First-principles data

Calculations on the aqueous cleavage of the Si-N bond of Si(NHSiH3)(NH2)2-NHSiH3 (a cluster model of silicon nitride) by H2PO4⁻ (3 further explicit waters, etchant at 1 mol/L, associative path) with ωB97M-V/C-PCM//B3LYP-D4 (remark: this method missed its lab check) yield a Gibbs energy of the reactant complex relative to the separated reactants (25 °C) of 18.2 kJ/mol, a Gibbs energy of the first transition state relative to the separated reactants (Si-O forms, 25 °C) of 48.4 kJ/mol, a Gibbs energy of the first intermediate relative to the separated reactants (adduct, 25 °C) of -5.7 kJ/mol, a Gibbs energy of the second transition state relative to the separated reactants (H transfer, 25 °C) of 19.9 kJ/mol, a Gibbs energy of the second intermediate relative to the separated reactants (adduct, 25 °C) of 20.8 kJ/mol and a Gibbs energy of the third intermediate relative to the separated reactants (adduct, 25 °C) of 18.5 kJ/mol.